IrBa₃O₇ (P4/mbm) by r2SCAN => length of lattice vector a 7.833 Å, c lattice constant 5.662 Å, mass per unit volume 6.847 g/cm^3, average nearest-neighbor distance ⟨d_NN⟩ 2.190 Å, minimum atomic pair distance r_min 1.865 Å
NiCoMn₂ (I4̄m2), (100)-oriented surface, 7.0 Å thick film by MEAM (force field) => γ_surf 1.83 J m-2
Ca₂RbCs₃H₈ (Amm2) by WC (remark: doubtful: it includes the strain energy of another functional's geometry) => excess enthalpy over a mechanical mixture of I4/mmm Cs₂CaH₄ and I4/mmm Rb₂CaH₄ 1.998 meV/atom
V2CrGaO6 (R3), Mn substituting for V (site 1 of 2), 1 in 8 by r2SCAN => energy of substitution 1.30 eV
SnMo₃Nb₃Ge (R3), Nᵢ (q = 0), 32-atom simulation cell, with respect to the elemental phases by PBEsol => E_form 0.54 eV
Mg2CdS2Se (Cmc21) by r2SCAN => average volume per atom 24.6 Å³ per atom
Co2AgCu (I4/mmm), (100) surface, 5.3 Å film by r2SCAN => net magnetization 0.97 Bohr magnetons per atom
TiZrHf₂Se₈ (P2), two-dimensional (2D) nanosheet, layer count 2 by HSE06+D3 => ionisation energy 5.93 eV
AlBN₂ (Pc) by TM (remark: doubtful: it includes the strain energy of another functional's geometry) => E_form -1.12 eV per atom
CsH₂N (P2₁/m), (010)-oriented surface, 10.4 Å thick film by PBEsol+D3(BJ) => E_vac − E_CBM 1.24 eV
NiPdPtFe (I4̄m2), (100)-oriented surface, 5.7 Å thick film by r2SCAN (remark: doubtful: it includes the strain energy of another functional's geometry) => γ_surf 2.11 J m-2
AgSbGa₂S₅, Ru(Sb) in a sheet, 1-in-4 replacement by PBEsol => energy of substitution -0.47 eV
epsilon-TiO, In(Ti) (6-fold site), 1-in-18 replacement by HSE06 (remark: doubtful: it includes the strain energy of another functional's geometry) => energy of substitution 5.78 eV
TiSi₃TaC₅ (P3m1), V(Ti) (q = 0), 40-atom simulation cell, with respect to the elemental phases by r2SCAN+SOC => E_form 6.06 eV
AlGaSeS (P3̄m1), V(Ga) (q = 0), 32-atom simulation cell, with respect to the elemental phases by HSE06+D3(BJ) (remark: doubtful: it includes the strain energy of another functional's geometry) => E_form 2.26 eV
Ti4Ir2Co (R-3m), (10-11) surface, 10.9 Å film by r2SCAN+rVV10 (remark: doubtful) => work function φ 3.72 eV